According to DFT-r2SCAN, SrZn(CO3)2 (R-3) has a mass density of 3.92 g/cm³, a signed distance to the hull of all other phases (positive above) of 23 meV per atom and a cohesive energy of 5.55 eV atom⁻¹. According to DFT-r2SCAN, CaMn2P2 (I4/mmm) has a mass density of 3.85 g/cm³, a signed distance to the hull of all other phases (positive above) of 68 meV per atom and a cohesive energy of 3.98 eV atom⁻¹. According to DFT-r2SCAN, Hf3Zr (P-6m2) has a mass density of 11.50 g/cm³, a cohesive energy of 6.19 eV atom⁻¹ and a density of states at the Fermi level of 0.637 per eV per atom. At the DFT-r2SCAN level, SrMg2N2 (P-3m1) shows a mass density of 3.80 g/cm³, a signed distance to the hull of all other phases (positive above) of -30 meV per atom and a cohesive energy of 3.83 eV atom⁻¹. According to DFT-r2SCAN, BaMg6Ga2 (P4/mmm) has a mass density of 3.20 g/cm³, a signed distance to the hull of all other phases (positive above) of 15 meV per atom, a cohesive energy of 2.22 eV atom⁻¹ and a density of states at the Fermi level of 0.37 per eV per atom. At the DFT-r2SCAN level, spinel ZnIn2O4 (Fd-3m) shows a mass density of 6.70 g/cm³, a signed distance to the hull of all other phases (positive above) of 32 meV per atom and a cohesive energy of 4.25 eV atom⁻¹. According to DFT-r2SCAN, wurtzite BeS has a mass density of 2.35 g/cm³ and a cohesive energy of 4.58 eV atom⁻¹. Experimentally, BeS (F-43m) has a cohesive energy of 199.7 kcal/mol. Experimentally, BeS (ZnS type, F-43m) has a density of 2.36 g/cm³. At the r²SCAN+rVV10 level, Li4CaMg8 (I4/mmm) shows a mass density of 1.48 g/cm³, a signed distance to the hull of all other phases (positive above) of 30 meV per atom, a cohesive energy of 1.83 eV atom⁻¹ and a density of states at the Fermi level of 0.41 per eV per atom. At the r²SCAN+rVV10 level, Co4ZnGa11 (P2/m) shows a mass density of 7.36 g/cm³, a signed distance to the hull of all other phases (positive above) of 1 meV per atom, a cohesive energy of 3.63 eV atom⁻¹ and a density of states at the Fermi level of 0.35 per eV per atom. At the r²SCAN+U+rVV10 level, Y5W2O12 (C2/m) shows a mass density of 6.68 g/cm³ and a signed distance to the hull of all other phases (positive above) of 24 meV per atom. At the DFT-r2SCAN level, LiTaN2 (R-3m) shows a mass density of 8.61 g/cm³ and a cohesive energy of 6.01 eV atom⁻¹. According to DFT-r2SCAN, HgCd2O3 (R-3m) has a mass density of 8.68 g/cm³, a signed distance to the hull of all other phases (positive above) of 7 meV per atom and a cohesive energy of 2.83 eV atom⁻¹.